When YSc2N3 in Immm, no. 71 (at 6 GPa) is calculated with PET-OMAD-S (machine-learned potential), the lowest zone-center optical phonon frequency (negative if imaginary) is 202.9 cm⁻¹.
We ran SevenNet-0 (machine-learned potential) on TaNb2MoCo8 in P3m1, no. 156 and found that its lowest zone-center optical phonon frequency (negative if imaginary) is 54.78 cm⁻¹.
When SiGe in R3m, no. 160 (+1.6% biaxial strain in the (0001) plane) is calculated with PET-MAD-S 1.6 (machine-learned potential), the lowest zone-center optical phonon frequency (negative if imaginary) is 102.2 cm⁻¹.
When wurtzite ZnSe in P6_3mc, no. 186 (-1.2% biaxial strain in the (10-10) plane) is calculated with PBEsol+D3, the lowest zone-center optical phonon frequency (negative if imaginary) is 42.15 cm⁻¹.
When a sheet of FeTe is calculated with DFT (r2SCAN) (remark: doubtful), the lowest zone-center optical phonon frequency (negative if imaginary) is 83.80 cm⁻¹.
When β1-Ni3Si (+1% biaxial strain in the (001) plane) is calculated with PET-OMat-S (machine-learned potential), the lowest zone-center optical phonon frequency (negative if imaginary) is 185.0 cm⁻¹.
When Li2O in Fm-3m, no. 225 (+3.6% biaxial strain in the (110) plane) is calculated with PET-MAD-S 1.6 (machine-learned potential), the lowest zone-center optical phonon frequency (negative if imaginary) is 363.5 cm⁻¹.
We ran PBE+D3(BJ) on SiS2 in P2_1/c, no. 14 (+0.5% biaxial strain in the (100) plane) and found that its lowest zone-center optical phonon frequency (negative if imaginary) is 80.16 cm⁻¹.
We ran DFT (r2SCAN) on TiSi in Cmmm and found that its lowest zone-center optical phonon frequency (negative if imaginary) is 146.6 cm⁻¹.
We ran PET-OMat-S (machine-learned potential) on Na2PbGeS4 in C2/m and found that its lowest zone-center optical phonon frequency (negative if imaginary) is -78.28 cm⁻¹.
We ran DFT (r2SCAN) on rock-salt InTe (-3.6% biaxial strain in the (001) plane) and found that its lowest zone-center optical phonon frequency (negative if imaginary) is -30.15 cm⁻¹.
When SnSiGe2 in P3m1, no. 156 (-1.2% uniaxial strain along [11-20]) is calculated with GFN1-xTB (tight binding), the lowest zone-center optical phonon frequency (negative if imaginary) is 27.83 cm⁻¹.
We ran EAM (force field) on CoCu3 in P63/mmc and found that its lowest zone-center optical phonon frequency (negative if imaginary) is 106.4 cm⁻¹.
When GaAlPSb in Pmm2, no. 25 (+1% biaxial strain in the (010) plane) is calculated with DFT (PBEsol), the lowest zone-center optical phonon frequency (negative if imaginary) is 73.86 cm⁻¹.
When WC-type NbN in P-6m2, no. 187 (+2.25% biaxial strain in the (0001) plane, other dimensions held) is calculated with DFT (PBEsol), the lowest zone-center optical phonon frequency (negative if imaginary) is 487.7 cm⁻¹.
We ran PET-OMAD-S (machine-learned potential) on Ga2CS in P3m1, no. 156 and found that its lowest zone-center optical phonon frequency (negative if imaginary) is 104.3 cm⁻¹.
We ran SevenNet-0 (machine-learned potential) on MgZn5S3Se3 in P3m1, no. 156 and found that its lowest zone-center optical phonon frequency (negative if imaginary) is 33.03 cm⁻¹.
We ran PBE+D4 on rhombohedral InSe and found that its lowest zone-center optical phonon frequency (negative if imaginary) is 36.35 cm⁻¹.
We ran MACE-MPA-0 (machine-learned potential) on AuGaS2 in C2/m, no. 12 and found that its lowest zone-center optical phonon frequency (negative if imaginary) is -36.68 cm⁻¹.
When SrPbF4 in P4/mmm, no. 123 is calculated with DFT (PBEsol), the lowest zone-center optical phonon frequency (negative if imaginary) is 78.38 cm⁻¹, the ε_∞ (isotropic average) is 2.827, the n_∞ (orientational average) is 1.681 and the n_e − n_o is -0.030.
We ran rigid-ion Morse (force field) on Mg3ZnO4 in Pm-3m, no. 221 (+2% biaxial strain in the (001) plane) and found that its lowest zone-center optical phonon frequency (negative if imaginary) is 159.2 cm⁻¹.
When a free-standing 2D crystal of GaS is calculated with PBE+D3(BJ), the lowest zone-center optical phonon frequency (negative if imaginary) is 67.07 cm⁻¹.
We ran DFT (LDA) on GaBP2 in P-6m2, no. 187 and found that its lowest zone-center optical phonon frequency (negative if imaginary) is -207.6 cm⁻¹.
We ran MACE-MPA-0 (machine-learned potential) on ZrSiO4 in F-43m, no. 216 and found that its lowest zone-center optical phonon frequency (negative if imaginary) is 48.16 cm⁻¹.
We ran GFN1-xTB (tight binding) on Nb2SSe3 in P3m1, no. 156 and found that its lowest zone-center optical phonon frequency (negative if imaginary) is -37.98 cm⁻¹.
We ran DFT (LDA) on a free-standing 2D crystal of HfSSe and found that its lowest zone-center optical phonon frequency (negative if imaginary) is 109.8 cm⁻¹.
We ran SevenNet-0 (machine-learned potential) on PtRu2CoSi4 in Pm and found that its lowest zone-center optical phonon frequency (negative if imaginary) is 85.81 cm⁻¹.
When RbCuTaN2 in P-4m2 is calculated with MACE-MPA-0 (machine-learned potential), the lowest zone-center optical phonon frequency (negative if imaginary) is 45.34 cm⁻¹.
We ran DFT (PBE) on GaInAsSb in Pmm2, no. 25 (+2% uniaxial strain along [010], other dimensions held) and found that its lowest zone-center optical phonon frequency (negative if imaginary) is 51.44 cm⁻¹.
When HfTiWN3 in P3m1 is calculated with PET-MAD-S 1.6 (machine-learned potential) (remark: doubtful: it relaxed to a cell whose proportions differ from the given one's by over 8%), the lowest zone-center optical phonon frequency (negative if imaginary) is 90.89 cm⁻¹.
When GeZrO4 in P-4m2, no. 115 is calculated with SevenNet-0 (machine-learned potential), the lowest zone-center optical phonon frequency (negative if imaginary) is -140.0 cm⁻¹.
We ran DFT (r2SCAN) on InSbNi2O6 in R3, no. 146 and found that its lowest zone-center optical phonon frequency (negative if imaginary) is 155.2 cm⁻¹.